Calculated properties

ScNi (Pm-3m) by r2SCAN meta-GGA → crystal density 5.53 g/cc, formation energy ΔE$_{cp}$ relative to the most competing phases -48 meV atom⁻¹, atomization energy per atom 4.81 eV atom⁻¹, DOS at the Fermi level 0.65 per eV per atom
titanium tin carbide MAX phase (P6$_3$/mmc) by r2SCAN meta-GGA → crystal density 6.32 g/cc, formation energy ΔE$_{cp}$ relative to the most competing phases -40 meV atom⁻¹, atomization energy per atom 5.86 eV atom⁻¹, DOS at the Fermi level 0.43 per eV per atom; vs lab value: density = 6.4 g/cm³ (theoretical density from lattice parameters)